According to HSE, Al2Ga3N3As2 in C2 (+1.5% biaxial strain in the (001) plane) (remark: doubtful) has a hole conductivity effective mass (directional harmonic mean) of 1.708 m0.
According to PET-OMat-S (machine-learned potential), FeCo3 in Pmmn has a Debye temperature from elastic wave velocities of 426.9 K.
At the GGA-PBEsol level, Hf4TiBN4 in I4/m shows a cell volume per atom of 11.4 Å³/atom.
At the GGA-PBEsol level, CeCoSb2 in P4/nmm (+1.6% biaxial strain in the (110) plane, other dimensions held) shows an average distance from each atom to its closest neighbor of 2.817 angstrom, a shortest center-to-vertex distance in the Co coordination polyhedron of 2.557 angstrom and a longest Co bond length in the first coordination shell of 2.557 angstrom.
According to GGA-PBEsol, TiMo2SiN2 in P4mm (on the lattice of CrMo2SiN2) has a calculated VBM–CBM gap of 0.00 eV.
At the WC level, LiBa4Nb3O12 in Im-3m (remark: doubtful: it includes the strain energy of another functional's geometry) shows an E_f of -3.07 eV per atom.
According to PBE0@PBE, HfSn3O8 in Cmmm (-0.75% biaxial strain in the (100) plane) has a calculated minimum direct band gap of 4.522 eV.
At the vdW-DF-C09 level, MgCdCl2 in C2/m shows an incompressibility of 29 GPa.
At the HSE level, Mg2CuAlTe4 in I-42m shows a calculated VBM–CBM gap of 2.52 eV.
According to GGA-PBEsol, MgSnN2 (magnesium tin nitride) in R-3m has a Debye temperature from elastic wave velocities of 648.0 K.
According to HSE, Nb2MoO8 in Cmm2 (-3.6% uniaxial strain along [010]) has a calculated VBM–CBM gap of 2.75 eV.
According to r²SCAN, Zn3InBiSe6 in R3 (on the lattice of Zn3TlInSe6) has a hole conductivity effective mass (directional harmonic mean) of 0.680 m0.
At the MACE-MPA-0 (machine-learned potential) level, Ca2PtO4 in Cmmm shows a VRH shear modulus G of 47.82 GPa, an E_Hill of 123.2 GPa, a Poisson's ratio (Voigt–Reuss–Hill average) of 0.287, a polycrystalline longitudinal sound velocity of 5.393 km/s, a transverse sound velocity vt of the polycrystalline aggregate of 2.945 km/s and a Debye temperature from elastic wave velocities of 400.1 K.
According to PET-OMat-S (machine-learned potential), NiAgGa4 in P4/mmm has a cell volume per atom of 17.7 Å³/atom.
At the r²SCAN level, W4Nb5 in P-3m1 shows a cell volume per atom of 16.9 Å³/atom.
According to PBEsol+DMFT, CrNi5Cu2 in I4/mmm has a largest paramagnetic-state d-shell local moment at long times of 2.299 μB and an instantaneous d-shell moment (maximum over sites) of 2.958 μB.
At the r²SCAN level, NbPd2Al in P63/mmc (on the lattice of HfPd2Al) shows an average distance from each atom to its closest neighbor of 2.634 angstrom and an average of the 8 shortest interatomic distances from the Nb site of 2.838 angstrom.
According to GGA-PBEsol, Ba5As3 in P63/mcm (+3% biaxial strain in the (0001) plane) has a cell volume per atom of 37.4 Å³/atom.
According to GGA-PBEsol, SrPtTl6 in P4/mmm has a calculated VBM–CBM gap of 0.00 eV.
At the r²SCAN level, Nb5Al3C in P63/mcm shows a density of states within about 0.4 eV of the Fermi energy of 0.475 states/eV per atom.
At the GGA-PBEsol level, Fe4PtCo3 in C2/m shows a calculated VBM–CBM gap of 0.00 eV.
At the r²SCAN level, HfMoW2Si4 in Pmmm shows a density of states within about 0.2 eV of the Fermi energy of 0.543 states/eV per atom.
According to GGA-PBEsol, Sc2SbSe in Pmmn (remark: without LO-TO splitting) has a highest phonon wavenumber at q = 0 (without LO–TO splitting) of 275 1/cm.
Measurements on SiO2 (amorphous) find an electron mass of 0.5 m_e (film, tunnelling effective mass, thermally grown thin oxide, Fowler-Nordheim tunnelling). At the r²SCAN level, SiO2 in P6322 (-2% uniaxial strain along [1-100]) shows an average electron effective mass of 0.57 m0.